DFT results

Formula & Space group & System & Functional & Remark & Result \\
\hline
Y3Pt2Ni & P4/mmm & - & SevenNet-0 (machine-learned potential) & - & heat of formation -0.93 eV per atom \\
PtRh$_5$ & P$\bar{6}$2m & neutral antisite Rh on the Pt sublattice, 36-atom cell, Rh-rich & SCAN+rVV10 & doubtful: it includes the strain energy of another functional's geometry & formation enthalpy 0.34 eV \\
CsBeCl3 & C2/m & (110) surface, 20.9 Å film & HSE12 & - & theoretical minimum direct band gap 6.960 eV \\
Cu$_2$MgSbS$_4$ & I$\bar{4}$2m & neutral vacant Mg site, 32-atom cell & DFT-r2SCAN & - & DOS near E$_F$ (about ±0.4 eV) 0.230 states/eV per atom \\